{"formula": "tetragonal MgScZn", "sg": "P4/nmm", "xc": "r2SCAN+rVV10", "enthalpy of formation [eV atom⁻¹]": -0.17}
{"formula": "cubic F6MoPb", "sg": "Fm-3m", "xc": "DFT (r2SCAN)", "density ρ [g cm⁻³]": 4.045, "mean nearest-neighbour distance [Å]": 2.024, "unit cell dimension a [Å]": 8.815, "closest interatomic contact involving lead [Å]": 2.444}